Formula & Space group & Method & Net moment [μB/atom] \\
\hline
rhombohedral Zr$_4$BN & No. 166 & r2SCAN & 0.00 \\
rhombohedral V$_3$MoO$_6$ & No. 146 & r²SCANh & 0.00 \\